Calculated properties

[r²SCAN+rVV10] AgMg2InSe4 (I-42m), absolute temperature 300 K: lattice contribution to the thermal conductivity along a within one grain of size 100 nm = 1.4 W/(m·K), single-grain lattice thermal conductivity κl (b axis, 100 nm grain) = 1.4 W/(m·K), lattice thermal conductivity along the c axis within a single 100 nm grain = 1.1 W/(m·K)
[r²SCAN with spin–orbit coupling] chalcopyrite CdSiP2, electrons as charge carriers: largest ratio of power factor to scattering time at 300 K with a thermopower of at least 100 μV/K in magnitude = 2.6 ×10¹⁰ W/(m K² s), largest ratio of power factor to scattering time at 600 K with a thermopower of at least 100 μV/K in magnitude = 26 ×10¹⁰ W/(m K² s), largest ratio of power factor to scattering time at 900 K with a thermopower of at least 100 μV/K in magnitude = 52 ×10¹⁰ W/(m K² s)
[r²SCAN+U] škáchaite (CaCo(CO3)2), absolute temperature 300 K: phonon thermal conductivity (κph) = 5.6 W/(m·K), κL (isotopically pure) = 5.6 W/(m·K), lattice thermal conductivity including grain-boundary scattering (100 nm grains) = 4.3 W/(m·K), phononic thermal diffusivity = 2.3 mm²/s, CV per unit volume = 2.43 MJ/(m³ K), heat-capacity-weighted relative anharmonic linewidth (% of phonon frequency) = 2.0
[r²SCAN+U] CoSb2O6 (P4_2/mnm): Co phonon band center = 224 cm-1, Sb phonon band center = 241 cm-1, O phonon band center = 476 cm-1